DFT results

tetragonal Cs₂CrClBr₅ (I4mm, No. 107), under biaxial strain of -1.2% in the (001) plane by DFT-r2SCAN → calculated energy band gap 0.0 eV
HfZrTaS6 (P3m1), on the lattice of HfZrTaSe6 by r2SCAN+D3(BJ) → calculated energy band gap 0.0 eV
rhombohedral ordered In₀.₇₅Ga₀.₂₅N (R3̄m, No. 166), at 2.5 GPa by DFT-HSE06 → calculated energy band gap 1.5 eV
trigonal InAl₅AsSb₅ (P3m1, No. 156) by DFT-HSE06 → calculated energy band gap 0.5 eV